{"formula": "PtNa6F12", "sg": "P-1, triclinic", "xc": "r²SCAN", "ΔE_f [eV per atom]": -2.31}
{"formula": "RuTlNaBr6", "sg": "C2, monoclinic", "xc": "r2SCAN+rVV10", "m_h* (15° from a*) [m_e]": 2.3, "m_h at 15° to [001] [m_e]": 7.8, "hole effective mass along b [m_e]": 8.2}
{"formula": "InZnY4", "sg": "P4/mmm, tetragonal", "xc": "r²SCAN", "spectral reflectance R(λ) at 450 nm [%]": 47, "spectral reflectance R(λ) at 550 nm [%]": 48, "spectral reflectance R(λ) at 633 nm [%]": 50, "spectral reflectance R(λ) at 650 nm [%]": 50}
{"formula": "SrB3F12", "sg": "P63/m, hexagonal", "xc": "r²SCAN", "magnetization M [μB/atom]": 0.06}
{"formula": "RuY3O7", "sg": "Amm2, orthorhombic", "xc": "r²SCAN", "mean Bader atomic volume of yttrium [Å^3]": 12.4, "mean Bader atomic volume of ruthenium [Å^3]": 9.7, "mean Bader atomic volume of oxygen [Å^3]": 13.3}
{"formula": "Sn4Pd3La2Ge", "sg": "P-4m2, tetragonal", "xc": "r²SCAN", "La 5d partial density of states at the Fermi level per eV per La atom": 0.62, "La 4f partial density of states at the Fermi level per eV per La atom": 0.12, "Pd 4d partial density of states at the Fermi level per eV per Pd atom": 0.24, "Sn 5s partial density of states at the Fermi level per eV per Sn atom": 0.071, "Sn 5p partial density of states at the Fermi level per eV per Sn atom": 0.38, "Ge 4s partial density of states at the Fermi level per eV per Ge atom": 0.064}
{"formula": "YTl2KBr6", "sg": "R3, rhombohedral", "xc": "HSE", "calculated E_g (direct) [eV]": 4.92, "calculated fundamental gap including spin–orbit effects [eV]": 4.48, "calculated minimum direct band gap with spin-orbit coupling [eV]": 4.56}
{"formula": "NpY3Tl4S8", "sg": "R-3m, rhombohedral", "xc": "r2SCAN+rVV10", "magnetization M [μB/atom]": 0.00}